DFT results

compound & symmetry & system & theory & density of states within about 0.4 eV of the Fermi energy [states/eV per atom] \\
\hline
platinum lead silicide (Pt$_5$PbSi) & P4/mmm & point defect Al$_\text{Si}$, substituted fraction x = 1/4 & optPBE-vdW & 0.332 \\
Au6AgIn2Sb & Cm & Pb substituting for In (10-fold site), 1 in 6 & GGA-PBEsol & 0.304 \\